DFT results

At the PBE level, ordered ZnS0.5Te0.5 (space group P3m1) (uniaxial strain ∥ [1-100]: -1.5%) shows a computed smallest direct gap of 0.217 eV.
At the PBEsol level, NaBaTiBiO6 (space group F-43m) (uniaxial strain ∥ [001]: +2%) shows a computed smallest direct gap of 0.584 eV.